First-principles data

compound; space group; functional; remark; result
monoclinic MgBiSbF8; Cm; HSE06+D3(BJ); -; "arithmetic mean of the Voigt and Reuss shear moduli 21.44 GPa; Hill Young's modulus E_H 57.07 GPa; highest zone-center phonon frequency of the computed cell 549.7 cm⁻¹; Poisson's ratio ν_H in the Hill approximation 0.331"
tetragonal Ag4TiTe4; I-42m; PET-OMAD-S+D3(BJ) (machine-learned potential); doubtful; "orientation-averaged phonon thermal conductivity at 300 K 0.604 W m-1 K-1; in-plane (⊥ c) lattice thermal conductivity at 300 K 0.663 W m-1 K-1; lattice thermal conductivity κ_L along c at 300 K 0.485 W m-1 K-1; isotopically pure lattice thermal conductivity κ_pure at 300 K, averaged over x, y and z 0.606 W m-1 K-1"